Simulation summary

Si(100)-(2×1) with one Si–OH and one Si–H on every dimer (same-side OH ordering along the row), reaction O-H* + O-GaMe2* → (O)2GaMe* + CH4 (later ligand exchange; following O-H* + GaMe3 → O-GaMe2* + CH4; the grafted Ga is bonded to one O and one OH of the surface), 1.18 nm² cell; r2SCAN+rVV10; change in the cell's outward dipole (at the transition state, from the surface before the step) 0.16 e Å; Hirshfeld charge of the reacting O atom (at the transition state) -0.29 e; Hirshfeld charge of the reacting H atom (at the transition state) 0.08 e; Hirshfeld charge of the reacting Ga atom (at the transition state) 0.52 e; Hirshfeld charge of the reacting C atom (at the transition state) -0.20 e; change in the cell's outward dipole (after the step, with any gaseous product gone, from the surface before the step) 0.14 e Å